Simulation summary

DFT-r2SCAN predicts that CaWB3 in #11 has a shear modulus of 149 GPa, a Young's modulus of 354 GPa, a Poisson ratio of 0.19, a density of 7.44 g/cm³, a hydrostatic bulk modulus of 188 GPa and a universal anisotropy index of 0.36.